Compound & Symmetry & System & Functional & Largest atomic spin magnetic moment [μ_B] \\
\hline
VLi$_5$F$_8$ & Cmmm, orthorhombic & - & DFT (r2SCAN) & 1.850 \\
CsKMnO3 & Cmcm & - & PBE+U & 3.020 \\
V$_2$BaB$_2$O$_7$ & Cmcm, orthorhombic & - & PBE+U & 1.850 \\
Fe$_2$ZnSe$_4$ & Fd-3m, cubic & spins ferromagnetic & DFT (PBE) & 0.987 \\